1. interstitial-type H defect near the boundary of non-crystalline La2O3 on non-crystalline SiO2, d = 2.8 Å from interface 1 into a-La2O3, first shell: 1 La / 1 O (charge +1), 4 La (charge -1): TASK (remark: one site in one model; a metastable level in HSE06; the H stays a proton, with its electrons on the stack's own atoms; the same calculation in HSE06 missed its lab check) (+1/0) charge transition level above the VBM of amorphous La2O3 3.76 eV